Calculated properties

* Ba8Pd3Pt2 (space group C2/m): r2SCAN platinum electric field gradient (Vzz) 3.88 ×10²¹ V/m², EFG asymmetry (Pt) 0.70
* Ca2Rh4AuSb3 (space group P-4m2): r2SCAN gold electric field gradient (Vzz) -0.66 ×10²¹ V/m², EFG asymmetry (Au) 0.00
* RhCu6Au2 (space group P6/mmm): r2SCAN gold electric field gradient (Vzz) -21.0 ×10²¹ V/m², EFG asymmetry (Au) 0.00, magnitude of CQ(Au) 277 MHz, highest NQR transition frequency for Au 139 MHz
* HfCoPt2 (space group I4/mmm): r2SCAN platinum electric field gradient (Vzz) 3.74 ×10²¹ V/m², EFG asymmetry (Pt) 0.00
* Sr3Au2As4 (space group C2/m): r²SCAN+rVV10 gold electric field gradient (Vzz) 40.5 ×10²¹ V/m², EFG asymmetry (Au) 0.51, magnitude of CQ(Au) 535 MHz, highest NQR transition frequency for Au 279 MHz
* Zr4AgAuN2 (space group Amm2): r2SCAN gold electric field gradient (Vzz) 25.9 ×10²¹ V/m², EFG asymmetry (Au) 0.09, magnitude of CQ(Au) 342 MHz, highest NQR transition frequency for Au 171 MHz
* La2Ir4AuGe3 (space group P-4m2): r2SCAN gold electric field gradient (Vzz) -3.03 ×10²¹ V/m², EFG asymmetry (Au) 0.00
* SrAuZn11 (space group C2/m): r2SCAN gold electric field gradient (Vzz) -2.44 ×10²¹ V/m², EFG asymmetry (Au) 0.18
* HfIrPdZn (space group I-4m2): r2SCAN hafnium electric field gradient (Vzz) -5.08 ×10²¹ V/m², magnitude of CQ(Hf) 414 MHz, highest NQR transition frequency for Hf 88.7 MHz, iridium electric field gradient (Vzz) 3.67 ×10²¹ V/m², EFG asymmetry (Ir) 0.00
* C28H20Br2HgN8O2 (space group P-1): r²SCAN+rVV10 mercury electric field gradient (Vzz) -22.5 ×10²¹ V/m², EFG asymmetry (Hg) 0.49, magnitude of CQ(Hg) 210 MHz, highest NQR transition frequency for Hg 109 MHz, EFG asymmetry (O) 0.10
* Ti3PdPt2 (space group Cmmm): r2SCAN palladium electric field gradient (Vzz) -0.49 ×10²¹ V/m², EFG asymmetry (Pd) 0.28, magnitude of CQ(Pd) 7.87 MHz, highest NQR transition frequency for Pd 2.33 MHz, platinum electric field gradient (Vzz) -6.09 ×10²¹ V/m², EFG asymmetry (Pt) 0.05
* Sr5PtIn2 (space group Pbam): r2SCAN platinum electric field gradient (Vzz) -10.3 ×10²¹ V/m², EFG asymmetry (Pt) 0.00
* Y3IrS2 (space group I4/mmm): r2SCAN iridium electric field gradient (Vzz) 23.5 ×10²¹ V/m², EFG asymmetry (Ir) 0.00, magnitude of CQ(Ir) 463 MHz, highest NQR transition frequency for Ir 231 MHz
* CeIr2B2 (space group Fddd): r2SCAN iridium electric field gradient (Vzz) 21.8 ×10²¹ V/m², EFG asymmetry (Ir) 0.52, magnitude of CQ(Ir) 430 MHz, highest NQR transition frequency for Ir 224 MHz
* MgIrGa3 (space group P21/m): r2SCAN iridium electric field gradient (Vzz) 22.5 ×10²¹ V/m², EFG asymmetry (Ir) 0.50
* HfIrPd2 (space group P4/mmm): r2SCAN hafnium electric field gradient (Vzz) 6.96 ×10²¹ V/m², magnitude of CQ(Hf) 567 MHz, highest NQR transition frequency for Hf 122 MHz, iridium electric field gradient (Vzz) -10.3 ×10²¹ V/m², EFG asymmetry (Ir) 0.00